Calculated properties

transition-state theory on optB88-vdW//r2SCAN+rVV10 run on clean (100)-oriented TiN surface, reaction Mo(PhEt)2 → C16H19Mo* + H* (by C-H scission, on the surface's metal atoms; Mo(PhEt)2 = bis(ethylbenzene)molybdenum) at a full inhibitor layer of bis(dimethylamino)dimethylsilane (bound by SiMe2(NMe2)2 → SiC4H12N* + C2H6N*; 1.1 per nm²), 1.78 nm² cell, gas at 10 Pa (remark: not checked against measurements; a structure isn't fully relaxed; with estimated vibrations) finished: log10 of the probability of reaction per gas-surface collision at 250 °C = -14.2
transition-state theory with Eckart tunneling on ωB97M-V//ωB97X-D3(BJ) run on the gas-phase ligand exchange Si(OCH3)4 + SiH2Cl2 → SiCl(OCH3)3 + SiH2ClOCH3 (remark: not checked against measurements; part of the path wasn't followed, so the barrier may be higher) finished: log10 of the per-collision reaction probability at 100 °C in the high-pressure limit = -18.7, log10 of the per-collision reaction probability at 200 °C in the high-pressure limit = -16.1, log10 of the per-collision reaction probability at 300 °C in the high-pressure limit = -14.4, log10 of the per-collision reaction probability at 400 °C in the high-pressure limit = -13.1
transition-state theory with Eckart tunneling on ωB97M-V//ωB97X-D3(BJ) run on the gas-phase addition MoO2(acac)2 + SiH4 → MoH(O)(SiH3O)(acac)2, acac: acetylacetonate (remark: not checked against measurements; may be far slower at low pressure) finished: log10 of the per-collision reaction probability at 100 °C in the high-pressure limit = -22.5, log10 of the per-collision reaction probability at 200 °C in the high-pressure limit = -18.7, log10 of the per-collision reaction probability at 300 °C in the high-pressure limit = -16.3, log10 of the per-collision reaction probability at 400 °C in the high-pressure limit = -14.5
transition-state theory on optB88-vdW//r2SCAN+rVV10 run on clean Mo(110), reaction MoOCl4 → MoOCl3* + Cl*, 1.12 nm² cell, gas at 10 Pa (remark: r2SCAN+rVV10 missed its lab check on sticking probabilities; a lower, reacted state exists; an upper limit; no saddle was found) finished: log10 of the probability of reaction per gas-surface collision at 250 °C = 0.0
transition-state theory on r2SCAN+rVV10 run on a-TiO2 with an OH site density of 4.1 sites/nm², reaction C4H10O3P* + H2 → BuPO3H2 + H* at a full inhibitor layer of butylphosphonic acid (bound by BuPO3H2 + OH* → PC4H10O3* + H2O; 3.4 per nm²), 1.46 nm² cell, gas at 10 Pa (remark: this method missed its lab check on layers' densities and losses; a lower path may exist; no saddle was found; one patch of a glass that a learned potential made) finished: log10 of the probability of reaction per gas-surface collision at 250 °C = -28.0
transition-state theory on HSE06-D3(BJ)//r2SCAN+rVV10 run on bare amorphous HfO2, reaction [C2H6N]* + HfCl4 → Cl* + [C2H6N]HfCl3* at a full inhibitor layer of (dimethylamino)trimethylsilane (bound by SiMe3(NMe2) → SiC3H9* + C2H6N*; 0.8 per nm²), 1.19 nm² cell, gas at 10 Pa (remark: not checked against measurements; a higher saddle may lie on the way; an upper limit; one patch of a glass that a learned potential made; with estimated vibrations) finished: log10 of the probability of reaction per gas-surface collision at 250 °C = 0.0
transition-state theory with Eckart tunneling on ωB97M-V//ωB97X-D3(BJ) run on the gas-phase protolysis Ru(EtCp)(dmpd) + CH3OH → Ru(CH3O)(EtCp) + Hdmpd, Hdmpd: 2,4-dimethyl-1,3-pentadiene, dmpd: 2,4-dimethylpentadienyl (remark: this method missed its lab check on rates) finished: log10 of the per-collision reaction probability at 100 °C in the high-pressure limit = -20.9, log10 of the per-collision reaction probability at 200 °C in the high-pressure limit = -16.0, log10 of the per-collision reaction probability at 300 °C in the high-pressure limit = -13.7, log10 of the per-collision reaction probability at 400 °C in the high-pressure limit = -12.5
transition-state theory on ωB97M-V//r2SCAN+rVV10 run on a-SiO2 with an OH site density of 4.1 sites/nm², reaction [C4H9O3P]H* + Hf(OtBu)4 → [C4H9O3P]Hf(OtBu)3* + tBuOH (Hf(OtBu)4 = tetrakis(tert-butoxo)hafnium) at a full inhibitor layer of butylphosphonic acid (bound by BuPO3H2 + OH* → PC4H10O3* + H2O; 3.4 per nm²), less one molecule per cell,, 1.45 nm² cell, gas at 10 Pa (remark: not checked against measurements; an upper limit; one patch of a glass that a learned potential made; the slab has a lower form; with estimated vibrations) finished: log10 of the probability of reaction per gas-surface collision at 250 °C = 0.0
transition-state theory with Eckart tunneling on ωB97M-V//ωB97X-D3(BJ) run on gas-phase reaction HfCpCl3 + Si(OH)(NH2)3 → Hf(OSi(NH2)3)CpCl2 + HCl, second reactant: a molecular model of a silanol on nitride; surface modeled: silicon nitride (remark: not checked against measurements; another of the model's groups binds in the highest saddle, which may lie too low; overstated, as the saddle lies below the reactants) finished: log10 of the per-collision reaction probability at 100 °C in the high-pressure limit = -4.0, log10 of the per-collision reaction probability at 200 °C in the high-pressure limit = -5.0, log10 of the per-collision reaction probability at 300 °C in the high-pressure limit = -5.6, log10 of the per-collision reaction probability at 400 °C in the high-pressure limit = -6.0
transition-state theory with Eckart tunneling on ωB97M-V//ωB97X-D3(BJ) run on the gas-phase protolysis TaCl5 + HCOOH → Ta(HCOO)Cl4 + HCl (remark: this method missed its lab check on rates) finished: log10 of the per-collision reaction probability at 100 °C in the high-pressure limit = -3.5, log10 of the per-collision reaction probability at 200 °C in the high-pressure limit = -3.6, log10 of the per-collision reaction probability at 300 °C in the high-pressure limit = -3.6, log10 of the per-collision reaction probability at 400 °C in the high-pressure limit = -3.6
transition-state theory on rev-vdW-DF2//r2SCAN+rVV10 run on Cu2O(100) with a bridging OH density of 5.6 nm⁻², as a model of the native oxide on Cu, reaction [C4H9S]* + Ru(EtCp)2 → EtCp* + [C4H9S]Ru(EtCp) (Ru(EtCp)2 = bis(ethylcyclopentadienyl)ruthenium) at a full inhibitor layer of butanethiol (bound by BuSH + OH* → C4H9S* + H2O; 5.6 per nm²), 1.43 nm² cell, gas at 10 Pa (remark: not checked against measurements; a surface atom is drawn up, over an unknown barrier; an inhibitor lifts off the surface, over an unknown barrier; from a constrained structure, not a true saddle; with estimated vibrations) finished: log10 of the probability of reaction per gas-surface collision at 250 °C = -59.0
transition-state theory on rev-vdW-DF2//r2SCAN+rVV10 run on a-Al2O3 with an OH site density of 7.2 sites/nm², reaction Mo(CO)6 → Mo(CO)5* + CO at a full inhibitor layer of iodoethane (bound by EtI + H* → C2H5* + HI; 4.5 per nm²), 1.11 nm² cell, gas at 10 Pa (remark: not checked against measurements; no saddle was found; one patch of a glass that a learned potential made; the products lie above the transition state; the slab has a lower form; with estimated vibrations) finished: log10 of the probability of reaction per gas-surface collision at 250 °C = -21.6
transition-state theory with Eckart tunneling on ωB97M-V//ωB97X-D3(BJ) run on protonolysis reaction AlF3(g) + HCOOH(g) → Al(HCOO)F2(g) + HF(g) (remark: this method missed its lab check on rates; overstated, as the saddle lies below the reactants; the pair may be trapped as a complex) finished: log10 of the per-collision reaction probability at 100 °C in the high-pressure limit = 0.0, log10 of the per-collision reaction probability at 200 °C in the high-pressure limit = -0.2, log10 of the per-collision reaction probability at 300 °C in the high-pressure limit = -0.6, log10 of the per-collision reaction probability at 400 °C in the high-pressure limit = -1.1
transition-state theory with Eckart tunneling on ωB97M-V//ωB97X-D3(BJ) run on homogeneous gas reaction in which Rh(CH2CHCH2)(CO)2 oxidatively adds H2O to afford RhH(CH2CHCH2)(OH)(CO)2 (remark: this method missed its lab check on rates; may be far slower at low pressure) finished: log10 of the per-collision reaction probability at 100 °C in the high-pressure limit = -29.1, log10 of the per-collision reaction probability at 200 °C in the high-pressure limit = -23.9, log10 of the per-collision reaction probability at 300 °C in the high-pressure limit = -20.5, log10 of the per-collision reaction probability at 400 °C in the high-pressure limit = -18.0
transition-state theory with Eckart tunneling on ωB97M-V//ωB97X-D3(BJ) run on gas-phase protolysis Ir(MeCp)(cod) + HI → Ir(cod)I + MeCpH, MeCpH: 1-methylcyclopentadiene, cod: 1,5-cyclooctadiene (remark: this method missed its lab check on rates) finished: log10 of the per-collision reaction probability at 100 °C in the high-pressure limit = -14.0, log10 of the per-collision reaction probability at 200 °C in the high-pressure limit = -12.1, log10 of the per-collision reaction probability at 300 °C in the high-pressure limit = -10.8, log10 of the per-collision reaction probability at 400 °C in the high-pressure limit = -9.9
transition-state theory with Eckart tunneling on ωB97M-V//ωB97X-D3(BJ) run on gas-phase reaction HfCl4 + SiH(NH2)3 → HfHCl3 + SiCl(NH2)3, second reactant: a molecular model of a hydride on nitride; surface modeled: silicon nitride (remark: not checked against measurements; in ωB97M-V at 300 °C it's limited by the products' separation, so only an upper bound; the pair has a much lower bound form, so the molecule may stay on the site instead; another of the model's groups binds in the highest saddle, which may lie too low; a lower saddle may exist; overstated, as the saddle lies below the reactants; the pair may be trapped as a complex) finished: log10 of the per-collision reaction probability at 100 °C in the high-pressure limit = -10.2, log10 of the per-collision reaction probability at 200 °C in the high-pressure limit = -7.9, log10 of the per-collision reaction probability at 300 °C in the high-pressure limit = -6.5, log10 of the per-collision reaction probability at 400 °C in the high-pressure limit = -6.1
transition-state theory on optB88-vdW//r2SCAN+rVV10 run on clean Ru(0001), reaction EtI → C2H4* + I* + H* (in which further bonds part too; EtI = iodoethane), 1.01 nm² cell, gas at 10 Pa (remark: r2SCAN+rVV10 missed its lab check on sticking probabilities; a lower path may exist; a structure isn't fully relaxed; its electronic state is in doubt) finished: log10 of the probability of reaction per gas-surface collision at 250 °C = 0.0
transition-state theory with Eckart tunneling on ωB97M-V//ωB97X-D3(BJ) run on gas-phase ligand exchange Ru(C2H5)Cp(CO)2 + SiH2Cl2 → RuCpCl(CO)2 + SiH2ClCH2CH3 (remark: not checked against measurements; part of the path wasn't followed, so the barrier may be higher) finished: log10 of the per-collision reaction probability at 100 °C in the high-pressure limit = -23.3, log10 of the per-collision reaction probability at 200 °C in the high-pressure limit = -19.6, log10 of the per-collision reaction probability at 300 °C in the high-pressure limit = -17.2, log10 of the per-collision reaction probability at 400 °C in the high-pressure limit = -15.5
transition-state theory on optB88-vdW//r2SCAN+rVV10 run on amorphous Si3N4 surface with 4.3 NH2 nm⁻² and 4.3 NH nm⁻², reaction N-H* + Ru(EtCp)(dmpd) → N-Ru(EtCp)* + Hdmpd (Ru(EtCp)(dmpd) = (2,4-dimethylpentadienyl)(ethylcyclopentadienyl)ruthenium) at a full inhibitor layer of acetylacetone (enol) (bound by Hacac + NH2* → C5H7O2* + NH3; 3.4 per nm²), less one molecule per cell,, 1.16 nm² cell, gas at 10 Pa (remark: not checked against measurements; a higher saddle may lie on the way; from a constrained structure, not a true saddle; its edge-sharing tetrahedra may be unusually reactive; one patch of a glass that a learned potential made; the constraint may raise the top; the slab has a lower form; with estimated vibrations) finished: log10 of the probability of reaction per gas-surface collision at 250 °C = -21.9
transition-state theory with Eckart tunneling on ωB97M-V//ωB97X-D3(BJ) run on the gas-phase oxidative addition Ru(C2H5)Cp(CO) + H2 → RuH2(C2H5)Cp(CO) (remark: this method missed its lab check on rates; part of the path wasn't followed, so the barrier may be higher; a lower saddle may exist; one step's saddle wasn't found in DFT; may be far slower at low pressure) finished: log10 of the per-collision reaction probability at 100 °C in the high-pressure limit = -9.9, log10 of the per-collision reaction probability at 200 °C in the high-pressure limit = -8.1, log10 of the per-collision reaction probability at 300 °C in the high-pressure limit = -6.9, log10 of the per-collision reaction probability at 400 °C in the high-pressure limit = -6.0
transition-state theory with Eckart tunneling on ωB97M-V//ωB97X-D3(BJ) run on gas-phase reaction Si(CH3)3(N(CH3)2) + SiF(OH)(OSiH3)2 → Si(CH3)3(OSiF(OSiH3)2) + HN(CH3)2, second reactant: a molecular model of a silanol beside a fluoride; surface modeled: silica (remark: not checked against measurements) finished: log10 of the per-collision reaction probability at 100 °C in the high-pressure limit = -10.9, log10 of the per-collision reaction probability at 200 °C in the high-pressure limit = -10.4, log10 of the per-collision reaction probability at 300 °C in the high-pressure limit = -10.1, log10 of the per-collision reaction probability at 400 °C in the high-pressure limit = -9.8
transition-state theory with Eckart tunneling on ωB97M-V//ωB97X-D3(BJ) run on gas-phase reaction RuO4 + Si(NH2)4 → RuO3(NHSi(NH2)3)(OH), second reactant: a molecular model of an amino group; surface modeled: silicon nitride (remark: not checked against measurements; spin-contaminated; part of the path wasn't followed, so the barrier may be higher) finished: log10 of the per-collision reaction probability at 100 °C in the high-pressure limit = -21.9, log10 of the per-collision reaction probability at 200 °C in the high-pressure limit = -18.3, log10 of the per-collision reaction probability at 300 °C in the high-pressure limit = -15.9, log10 of the per-collision reaction probability at 400 °C in the high-pressure limit = -14.1
transition-state theory with Eckart tunneling on ωB97M-V//ωB97X-D3(BJ) run on gas-phase protolysis Co(acac)2 + HCl → Co(acac)Cl + Hacac, Hacac: acetylacetone (enol), acac: acetylacetonate (remark: this method missed its lab check on rates) finished: log10 of the per-collision reaction probability at 100 °C in the high-pressure limit = -4.5, log10 of the per-collision reaction probability at 200 °C in the high-pressure limit = -4.3, log10 of the per-collision reaction probability at 300 °C in the high-pressure limit = -4.2, log10 of the per-collision reaction probability at 400 °C in the high-pressure limit = -4.0
transition-state theory with Eckart tunneling on ωB97M-V//ωB97X-D3(BJ) run on gas-phase reaction RuO4 + Si(OH)(OSiH3)3 → RuO3(OSi(OSiH3)3)(OH), second reactant: a molecular model of a lone silanol; surface modeled: silica (remark: not checked against measurements) finished: log10 of the per-collision reaction probability at 100 °C in the high-pressure limit = -21.8, log10 of the per-collision reaction probability at 200 °C in the high-pressure limit = -18.5, log10 of the per-collision reaction probability at 300 °C in the high-pressure limit = -16.3, log10 of the per-collision reaction probability at 400 °C in the high-pressure limit = -14.8
transition-state theory on r2SCAN+rVV10 run on clean (110)-oriented NiAl surface, reaction MoCl5 → MoCl4* + Cl*, 0.92 nm² cell, gas at 10 Pa (remark: this method missed its lab check on sticking probabilities; a higher saddle may lie on the way; an upper limit; no saddle was found) finished: log10 of the probability of reaction per gas-surface collision at 250 °C = 0.0
transition-state theory with Eckart tunneling on ωB97M-V//ωB97X-D3(BJ) run on the gas-phase reaction SiCl(CH3)3 + SiF(OSiH3)3 → SiF(CH3)3 + SiCl(OSiH3)3, second reactant: a molecular model of a fluoride; surface modeled: silica (remark: not checked against measurements) finished: log10 of the per-collision reaction probability at 100 °C in the high-pressure limit = -27.1, log10 of the per-collision reaction probability at 200 °C in the high-pressure limit = -22.7, log10 of the per-collision reaction probability at 300 °C in the high-pressure limit = -19.8, log10 of the per-collision reaction probability at 400 °C in the high-pressure limit = -17.8
transition-state theory with Eckart tunneling on ωB97M-V//ωB97X-D3(BJ) run on gas-phase reaction Hf(CH3O)(MeCp)2(CH3) + C6H5OH → Hf(OC6H5)(MeCp)2(CH3) + CH3OH, second reactant: a molecular model of a phenolic hydroxyl; surface modeled: an oxidised carbon mask, or a resist (remark: not checked against measurements; overstated, as the saddle lies below the reactants) finished: log10 of the per-collision reaction probability at 100 °C in the high-pressure limit = -6.5, log10 of the per-collision reaction probability at 200 °C in the high-pressure limit = -6.8, log10 of the per-collision reaction probability at 300 °C in the high-pressure limit = -6.9, log10 of the per-collision reaction probability at 400 °C in the high-pressure limit = -7.0
transition-state theory with Eckart tunneling on ωB97M-V//ωB97X-D3(BJ) run on gas-phase abstraction Ru(dmpd)2 + OH → Ru(CH3C(CH2)CHC(CH2)CH2)(dmpd) + H2O, dmpd: 2,4-dimethylpentadienyl (remark: not checked against measurements; overstated, as the saddle lies below the reactants) finished: log10 of the per-collision reaction probability at 100 °C in the high-pressure limit = -0.9, log10 of the per-collision reaction probability at 200 °C in the high-pressure limit = -1.5, log10 of the per-collision reaction probability at 300 °C in the high-pressure limit = -1.9, log10 of the per-collision reaction probability at 400 °C in the high-pressure limit = -2.1
transition-state theory with Eckart tunneling on ωB97M-V//ωB97X-D3(BJ) (ωB97X-V for some structures) run on gas-phase oxidative addition MoCp(CO)(NO) + CH4 → MoH(CH3)Cp(CO)(NO) (remark: this method missed its lab check on rates; may be far slower at low pressure) finished: log10 of the per-collision reaction probability at 100 °C in the high-pressure limit = -4.4, log10 of the per-collision reaction probability at 200 °C in the high-pressure limit = -4.4, log10 of the per-collision reaction probability at 300 °C in the high-pressure limit = -4.3, log10 of the per-collision reaction probability at 400 °C in the high-pressure limit = -4.2
transition-state theory with Eckart tunneling on ωB97M-V//ωB97X-D3(BJ) run on gas-phase abstraction Ru(CH2CHCHCH2)(PhEt) + Cl → Ru(cyclo[C(CHCH3)CHCHCHCHCH])(CH2CHCHCH2) + HCl, PhEt: ethylbenzene (remark: not checked against measurements; in ωB97M-V at 300 °C it's limited by collisions, so only an upper bound; overstated, as the saddle lies below the reactants; the pair may be trapped as a complex) finished: log10 of the per-collision reaction probability at 100 °C in the high-pressure limit = 0.0, log10 of the per-collision reaction probability at 200 °C in the high-pressure limit = 0.0, log10 of the per-collision reaction probability at 300 °C in the high-pressure limit = 0.0, log10 of the per-collision reaction probability at 400 °C in the high-pressure limit = 0.0
transition-state theory with Eckart tunneling on ωB97M-V//ωB97X-D3(BJ) run on gas-phase reaction HfCl4 + HOSiH2OSiH2OH → Hf(OSiH2OSiH2OH)Cl3 + HCl, second reactant: a molecular model of a pair of neighbouring silanols; surface modeled: silica (remark: not checked against measurements; a proton relay through the neighboring OH wasn't searched, and can be far lower; another of the model's groups binds in the highest saddle, which may lie too low; overstated, as the saddle lies below the reactants) finished: log10 of the per-collision reaction probability at 100 °C in the high-pressure limit = 0.0, log10 of the per-collision reaction probability at 200 °C in the high-pressure limit = -0.2, log10 of the per-collision reaction probability at 300 °C in the high-pressure limit = -1.0, log10 of the per-collision reaction probability at 400 °C in the high-pressure limit = -1.8
transition-state theory on rev-vdW-DF2//r2SCAN+rVV10 run on clean W(110), reaction MeSO3H → O3SMe* + H* (by O-H scission; MeSO3H = methanesulfonic acid), 1.13 nm² cell, gas at 10 Pa (remark: this method missed its lab check on sticking probabilities; a lower, reacted state exists; an upper limit; no saddle was found) finished: log10 of the probability of reaction per gas-surface collision at 250 °C = 0.0